Simulation summary

At the HSE06 on r2SCAN+rVV10 geometries level, a free-standing (001) slab of tetragonal (P42/nmc) ZrO2 with 6 cation layers (indexed on a 3.6 × 3.6 × 5.2 Å cell, with 2 HCl taken up on each face per 26 Å² cell) (remark: not checked against measurements; sensitive to the arrangement of H) shows a vacuum-level difference ΔE_vac between the two sides (absolute value) of 0.00 eV and an ionization potential change ΔI compared with the bare slab (bulk valence band top to vacuum level, both faces averaged) of 1.13 eV.
At the r2SCAN on r2SCAN+rVV10 geometries level, an unsupported 6-cation-layer (010) slab cleaved from ferroelectric o-Hf0.5Zr0.5O2 (Pca21) (polar axis c, Hf and Zr in alternate planes, with 1 HCl taken up on each face per 27 Å² cell) (remark: not checked against measurements; sensitive to the arrangement of H) shows a vacuum-level difference ΔE_vac between the two sides (absolute value) of 0.00 eV.
At the r2SCAN+rVV10 level, an unsupported 5-cation-layer HfO2 (-111) slab cleaved from the monoclinic P21/c phase (with 2 × (O replaced by NH) on each face per 44 Å² cell) (remark: not checked against measurements; sensitive to the arrangement of H) shows a vacuum-level difference ΔE_vac between the two sides (absolute value) of 0.00 eV and an ionization potential change ΔI compared with the bare slab (bulk valence band top to vacuum level, both faces averaged) of -1.19 eV.